Computed values

HSE06 ΔSCF on r2SCAN geometries gives an O atom (neighbours Zn at 1.84 Å (which has 3 O), Ga at 1.85 Å (4 O), Zn at 1.89 Å (3 O); 2.8 Å from the defect) at an O vacancy (charge +2; the missing O was bonded to 1 In and 3 Zn; nearest metals In at 2.2 Å, Zn at 2.3 Å, Zn at 2.4 Å, Zn at 2.5 Å and Ga at 3.6 Å) in amorphous InGaZnO4 of low density (5.24 g/cm³) (remark: not checked against measurements; a learned potential made the glass; includes a lasting rearrangement of the glass; without the cell's charged background, about 0.2 eV higher per unit of positive charge) an O 1s core-level binding energy shift relative to the O average in the defect-free film of 0.41 eV.